{"compound": "reaction Rh(CH2CHCH2)(CO)2(g) + 3 (CH3)2NNH2(g) → Rh(s) + 3 CH3NCH2(g) + 3 HCN(g) + 2 CO(g) + 11/2 H2(g)", "method": "r²SCAN+rVV10//rev-vdW-DF2", "remark": "this method missed its lab check, putting depositions too far uphill", "electronic reaction energy [eV]": 7.50, "reaction free energy with each gas at 1 bar (200 °C) [eV]": -0.49, "reaction free energy with each gas at 1 bar (300 °C) [eV]": -1.81, "reaction free energy with each gas at 1 bar (400 °C) [eV]": -3.15}
{"compound": "reaction 12 Mo(s) + chd(g) → 6 Mo2C(s) + 4 H2(g)", "system": "chd: 1,3-cyclohexadiene", "method": "rev-vdW-DF2", "remark": "not checked against measurements", "electronic reaction energy [eV]": -3.73, "reaction free energy with each gas at 1 bar (200 °C) [eV]": -6.25, "reaction free energy with each gas at 1 bar (300 °C) [eV]": -6.57, "reaction free energy with each gas at 1 bar (400 °C) [eV]": -6.91}
{"compound": "reaction Ni(EtCp)2(g) + Si2H6(g) → NiSi2(s) + 2 cyclo[C(CCH2)CHCHCHCH](g) + 6 H2(g)", "method": "r²SCAN+rVV10//rev-vdW-DF2", "remark": "this method missed its lab check, putting depositions too far uphill", "electronic reaction energy [eV]": 4.64, "reaction free energy with each gas at 1 bar (200 °C) [eV]": 0.22, "reaction free energy with each gas at 1 bar (300 °C) [eV]": -0.52, "reaction free energy with each gas at 1 bar (400 °C) [eV]": -1.27}
{"compound": "reaction Ru(dmpd)2(g) + 39 O3(g) → Ru(s) + 14 CO2(g) + 39 O2(g) + 11 H2O(g)", "system": "dmpd: 2,4-dimethylpentadienyl", "method": "rev-vdW-DF2", "remark": "this method missed its lab check, putting depositions too far uphill", "electronic reaction energy [eV]": -132.05, "reaction free energy with each gas at 1 bar (200 °C) [eV]": -148.14, "reaction free energy with each gas at 1 bar (300 °C) [eV]": -151.63, "reaction free energy with each gas at 1 bar (400 °C) [eV]": -155.03}
{"compound": "reaction WCl6(g) + 5 SiH3CH3(g) → WSi2(s) + 3 SiCl2(g) + 15/2 H2(g) + 5 CH3(g)", "method": "r²SCAN+rVV10//rev-vdW-DF2", "remark": "this method missed its lab check, putting depositions too far uphill", "electronic reaction energy [eV]": 10.49, "reaction free energy with each gas at 1 bar (200 °C) [eV]": 3.47, "reaction free energy with each gas at 1 bar (300 °C) [eV]": 2.20, "reaction free energy with each gas at 1 bar (400 °C) [eV]": 0.93}
{"compound": "reaction Ir(EtCp)(chd)(g) + 13/2 N2H4(g) → Ir(s) + 13 HCN(g) + 15 H2(g)", "system": "chd: 1,3-cyclohexadiene", "method": "RPBE//rev-vdW-DF2", "remark": "this method missed its lab check, putting depositions too far uphill", "electronic reaction energy [eV]": 12.65, "reaction free energy with each gas at 1 bar (200 °C) [eV]": -5.37, "reaction free energy with each gas at 1 bar (300 °C) [eV]": -8.26, "reaction free energy with each gas at 1 bar (400 °C) [eV]": -11.20}
{"compound": "reaction MoCl5(g) + 9 SiH3Cl(g) → MoSi2(s) + 7 SiCl2(g) + 27/2 H2(g)", "method": "RPBE//rev-vdW-DF2", "remark": "this method missed its lab check, putting depositions too far uphill", "electronic reaction energy [eV]": 4.65, "reaction free energy with each gas at 1 bar (200 °C) [eV]": -2.20, "reaction free energy with each gas at 1 bar (300 °C) [eV]": -3.46, "reaction free energy with each gas at 1 bar (400 °C) [eV]": -4.74}
{"compound": "reaction Co(acac)3(g) + 3/2 SiH3Cl(g) → CoSi(s) + 9/4 CH3CHCHC(CH3)O(g) + 1/2 SiHCl3(g) + 15/4 CO(g) + 7/2 H2(g)", "system": "acac: acetylacetonate", "method": "r²SCAN+rVV10//rev-vdW-DF2", "remark": "this method missed its lab check, putting depositions too far uphill", "electronic reaction energy [eV]": 6.23, "reaction free energy with each gas at 1 bar (200 °C) [eV]": -0.03, "reaction free energy with each gas at 1 bar (300 °C) [eV]": -1.17, "reaction free energy with each gas at 1 bar (400 °C) [eV]": -2.30}
{"compound": "reaction RhH(PF3)4(g) + 2 Al(CH3)2Cl(g) → RhAl(s) + Al(CH3)Cl2(g) + 4 PF3(g) + 2 CH3(g) + CH4(g)", "method": "optB88-vdW//rev-vdW-DF2", "remark": "this method missed its lab check, putting depositions too far uphill", "electronic reaction energy [eV]": 2.88, "reaction free energy with each gas at 1 bar (200 °C) [eV]": -0.78, "reaction free energy with each gas at 1 bar (300 °C) [eV]": -1.46, "reaction free energy with each gas at 1 bar (400 °C) [eV]": -2.13}
{"compound": "reaction TiCl4(g) + 2 SiHCl3(g) + 4 H2(g) → TiSi2(s) + 10 HCl(g)", "method": "RPBE//rev-vdW-DF2", "remark": "this method missed its lab check, putting depositions too far uphill", "electronic reaction energy [eV]": 7.38, "reaction free energy with each gas at 1 bar (200 °C) [eV]": 5.37, "reaction free energy with each gas at 1 bar (300 °C) [eV]": 4.95, "reaction free energy with each gas at 1 bar (400 °C) [eV]": 4.54}
{"compound": "reaction 2 TiSi(s) + Si2H6(g) → 2 TiSi2(s) + 3 H2(g)", "method": "RPBE//rev-vdW-DF2", "remark": "not checked against measurements", "electronic reaction energy [eV]": -0.27, "reaction free energy with each gas at 1 bar (200 °C) [eV]": -1.30, "reaction free energy with each gas at 1 bar (300 °C) [eV]": -1.49, "reaction free energy with each gas at 1 bar (400 °C) [eV]": -1.69}
{"compound": "reaction MoO2(acac)2(g) + 4/3 O3(g) → Mo(s) + 10 CO(g) + 7 H2(g)", "system": "acac: acetylacetonate", "method": "rev-vdW-DF2", "remark": "this method missed its lab check, putting depositions too far uphill", "electronic reaction energy [eV]": 5.79, "reaction free energy with each gas at 1 bar (200 °C) [eV]": -6.21, "reaction free energy with each gas at 1 bar (300 °C) [eV]": -8.30, "reaction free energy with each gas at 1 bar (400 °C) [eV]": -10.40}
{"compound": "reaction 7 Al(CH3CH(CH2)CH3)3(g) + TiF4(g) → Al3Ti(s) + 4 Al(CH3CH(CH2)CH3)2F(g) + 13 CH3C(CH2)CH3(g) + 13/2 H2(g)", "method": "rev-vdW-DF2", "remark": "this method missed its lab check, putting depositions too far uphill", "electronic reaction energy [eV]": 7.46, "reaction free energy with each gas at 1 bar (200 °C) [eV]": -5.47, "reaction free energy with each gas at 1 bar (300 °C) [eV]": -7.79, "reaction free energy with each gas at 1 bar (400 °C) [eV]": -10.10}
{"compound": "reaction 3 Ir(CH2CHCH2)3(g) + 5 SiH3CH3(g) → Ir3Si5(s) + 9 CH3CHCH2(g) + 5/2 C2H4(g) + 11/2 H2(g)", "method": "RPBE//rev-vdW-DF2", "remark": "this method missed its lab check, putting depositions too far uphill", "electronic reaction energy [eV]": -8.31, "reaction free energy with each gas at 1 bar (200 °C) [eV]": -14.74, "reaction free energy with each gas at 1 bar (300 °C) [eV]": -16.05, "reaction free energy with each gas at 1 bar (400 °C) [eV]": -17.35}
{"compound": "reaction 8 Mo(s) + Zn(C2H5)2(g) → 4 Mo2C(s) + Zn(s) + 5 H2(g)", "method": "optB88-vdW//rev-vdW-DF2", "remark": "this method missed its lab check, putting depositions too far uphill", "electronic reaction energy [eV]": -1.65, "reaction free energy with each gas at 1 bar (200 °C) [eV]": -4.67, "reaction free energy with each gas at 1 bar (300 °C) [eV]": -5.07, "reaction free energy with each gas at 1 bar (400 °C) [eV]": -5.50}
{"compound": "reaction 2 Co(CH2CHCH2)(CO)3(g) + SiHCl3(g) → Co2Si(s) + C2H4(g) + 2 C2H2(g) + 6 CO(g) + 3 HCl(g)", "method": "optB88-vdW//rev-vdW-DF2", "remark": "this method missed its lab check, putting depositions too far uphill", "electronic reaction energy [eV]": 10.69, "reaction free energy with each gas at 1 bar (200 °C) [eV]": 3.80, "reaction free energy with each gas at 1 bar (300 °C) [eV]": 2.52, "reaction free energy with each gas at 1 bar (400 °C) [eV]": 1.26}
{"compound": "the reaction 1/2 IrAl(s) + Al(CH3CH(CH2)CH3)3(g) → 1/2 IrAl3(s) + 21/4 C(s) + 27/4 CH4(g)", "method": "r²SCAN+rVV10//rev-vdW-DF2", "remark": "this method missed its lab check, putting depositions too far uphill", "electronic reaction energy [eV]": -3.10, "reaction free energy with each gas at 1 bar (200 °C) [eV]": -6.99, "reaction free energy with each gas at 1 bar (300 °C) [eV]": -7.70, "reaction free energy with each gas at 1 bar (400 °C) [eV]": -8.40}
{"compound": "reaction Co(EtCp)2(g) + Al(C2H5)3(g) → CoAl(s) + 2 cyclo[C(CHCH3)CHCHCHCH](g) + 2 C2H4(g) + C2H6(g) + 3/2 H2(g)", "method": "rev-vdW-DF2", "remark": "this method missed its lab check, putting depositions too far uphill", "electronic reaction energy [eV]": 1.82, "reaction free energy with each gas at 1 bar (200 °C) [eV]": -1.55, "reaction free energy with each gas at 1 bar (300 °C) [eV]": -2.15, "reaction free energy with each gas at 1 bar (400 °C) [eV]": -2.75}
{"compound": "the reaction 3 Rh(acac)(CO)2(g) + 4 SiH3CH3(g) → Rh3Si4(s) + 3 CH3CCH(g) + 3 CH2CO(g) + 9 CO(g) + 12 H2(g) + CH3(g)", "system": "acac: acetylacetonate", "method": "r²SCAN+rVV10//rev-vdW-DF2", "remark": "this method missed its lab check, putting depositions too far uphill", "electronic reaction energy [eV]": 18.92, "reaction free energy with each gas at 1 bar (200 °C) [eV]": 2.70, "reaction free energy with each gas at 1 bar (300 °C) [eV]": -0.15, "reaction free energy with each gas at 1 bar (400 °C) [eV]": -3.01}
{"compound": "the reaction 5 Al3Sc(s) + [Al(N(CH3)2)3]2(g) → 4 Al4C3(s) + AlN(s) + 5 ScN(s) + 18 H2(g)", "method": "rev-vdW-DF2", "remark": "this method missed its lab check, putting depositions too far uphill", "electronic reaction energy [eV]": -10.71, "reaction free energy with each gas at 1 bar (200 °C) [eV]": -23.68, "reaction free energy with each gas at 1 bar (300 °C) [eV]": -25.50, "reaction free energy with each gas at 1 bar (400 °C) [eV]": -27.38}
{"compound": "TaI5(g) + 13/4 SiH2I2(g) → TaSi2(s) + 5/4 SiI4(g) + 13/2 HI(g)", "method": "optB88-vdW//rev-vdW-DF2", "remark": "this method missed its lab check, putting depositions too far uphill", "electronic reaction energy [eV]": 3.34, "reaction free energy with each gas at 1 bar (200 °C) [eV]": 1.18, "reaction free energy with each gas at 1 bar (300 °C) [eV]": 0.79, "reaction free energy with each gas at 1 bar (400 °C) [eV]": 0.40}
{"compound": "net ALD reaction Co(CO)4(g) + 2 SiH3N(CH3)2(g) → CoSi2(s) + 4 H2(g) + 4 CO(g) + 2 CH3NCH2(g)", "method": "RPBE//rev-vdW-DF2", "remark": "this method missed its lab check, putting depositions too far uphill", "electronic reaction energy [eV]": 3.32, "reaction free energy with each gas at 1 bar (200 °C) [eV]": -1.47, "reaction free energy with each gas at 1 bar (300 °C) [eV]": -2.33, "reaction free energy with each gas at 1 bar (400 °C) [eV]": -3.19}
{"compound": "the reaction SiH3CH3(g) → SiC(s) + 3 H2(g)", "method": "RPBE//rev-vdW-DF2", "remark": "not checked against measurements", "electronic reaction energy [eV]": 0.60, "reaction free energy with each gas at 1 bar (200 °C) [eV]": -0.59, "reaction free energy with each gas at 1 bar (300 °C) [eV]": -0.77, "reaction free energy with each gas at 1 bar (400 °C) [eV]": -0.96}